Simulation summary

We ran HSE06+D3 on Cd(OH)F in Pmn2$_{1}$ and found that its net spin moment is 0.0 Bohr magnetons per atom. When Hg3BeTe4 in P-43m is calculated with HSE06+D3, the net spin moment is 0.0 Bohr magnetons per atom. We ran HSE06 on ordered Ba$_{0.2}$Sr$_{0.8}$O in C2/m and found that its net spin moment is 0.0 Bohr magnetons per atom. We ran r2SCAN+rVV10 on ThSc3P4 in Cmmm and found that its net spin moment is 0.0 Bohr magnetons per atom. We ran r2SCAN on the Ta-Pt compound TaPt in P4/mmm and found that its net spin moment is 0.0 Bohr magnetons per atom. We ran r2SCAN+rVV10 on Li2GeTe3 in C2/m and found that its net spin moment is 0.0 Bohr magnetons per atom. When ZrTi3N4 in Cmmm is calculated with r2SCAN, the net spin moment is 0.0 Bohr magnetons per atom. When the Hf-W compound HfW in Cmmm is calculated with r2SCAN, the net spin moment is 0.0 Bohr magnetons per atom. When cadmium indium tin arsenide (CdIn$_{2}$SnAs$_{4}$) in I-42m is calculated with HSE06+D3, the net spin moment is 0.0 Bohr magnetons per atom. We ran r2SCANh on columbite-type SnO$_{2}$ and found that its net spin moment is 0.0 Bohr magnetons per atom. When NbW2Mo in Immm is calculated with r2SCAN, the net spin moment is 0.0 Bohr magnetons per atom. We ran PBEsol on RuZn15Sn16Sb32 in P-4 and found that its net spin moment is 0.0 Bohr magnetons per atom.